Relaxed structures from a DFT study of the aqueous cleavage of the Hf-O bond of Hf(OH)3-OAl(OH)2(H2O) (a cluster model of doped or mixed HfO2) by HF2⁻; 3 further explicit waters

They can include metastable forms and fragments. Learned potentials proposed many of the starting structures.

An intermediate (1 Al, 2 F, 14 H, 1 Hf and 10 O atoms, charge -1, singlet), relaxed in B3LYP-D4 in a continuum of water:
28
pbc="F F F"
O 4.143 -0.294 -0.251
Al 2.422 -0.141 0.051
O 1.726 0.819 -1.294
O 1.979 0.703 1.557
O 1.523 -1.641 0.176
Hf -0.397 -1.995 0.294
O -0.545 -0.12 1.527
O -0.557 -0.599 -1.497
O -0.578 -3.117 1.955
F -2.942 0.367 -1.363
F -0.619 -3.555 -0.934
O -1.931 1.906 0.518
O 0.342 3.033 -0.581
O -2.636 -1.558 0.196
H 4.663 -0.838 0.355
H 2.238 0.907 -2.109
H -3.232 -2.303 0.023
H 0.366 0.283 1.657
H -1.121 0.631 1.187
H -1.417 -0.098 -1.582
H -0.424 -2.854 2.872
H 2.163 1.65 1.622
H 0.212 0.032 -1.555
H -2.382 1.422 -0.22
H 0.877 2.247 -0.876
H 0.187 3.549 -1.385
H -1.164 2.362 0.093
H -2.897 -0.798 -0.434

The reactants' complex (1 Al, 2 F, 14 H, 1 Hf and 10 O atoms, charge -1, singlet), relaxed in B3LYP-D4 in a continuum of water:
28
pbc="F F F"
O 2.843 -1.825 -1.902
Al 1.314 -1.51 -1.126
O 0.704 -2.713 0.018
O 0.065 -1.207 -2.344
O 1.365 -0.06 -0.059
Hf -0.24 1.006 1.017
O -2.086 1.569 1.585
O -0.874 -1.135 1.419
O 0.542 2.788 0.406
F -3.417 -1.604 0.857
F -3.802 0.252 -0.421
O 3.007 2.096 -0.487
O -1.261 0.676 -0.999
O 0.695 1.046 2.797
H -1.827 -1.345 1.242
H 0.326 -3.53 -0.333
H 0.346 -0.919 -3.223
H 3.609 -2.028 -1.348
H -2.878 1.337 1.072
H -0.333 -1.839 0.948
H 0.06 3.433 -0.13
H 2.1 0.577 -0.237
H 3.666 2.254 0.206
H 2.175 2.527 -0.157
H -0.857 -0.017 -1.599
H -2.233 0.5 -0.929
H 0.631 0.383 3.497
H -3.638 -0.711 0.23
